Computed values

reaction Mo((CH3)3CNH)((CH3)3CN)(NH)* → Mo((CH3)3CN)(NH)* + (CH3)3CNH* on Mo/N-terminated β-Mo2N(001) / rev-vdW-DF2 (remark: the program warned about an electronic state) / Mo-N distance in the transition state (breaking bond): 2.83 Å / magnitude of the transition state's imaginary frequency (rigid slab): 112 cm-1 / net Bader charge on the adsorbate in the transition state: -1.18 e / zero-point correction to the forward barrier: -0.04 eV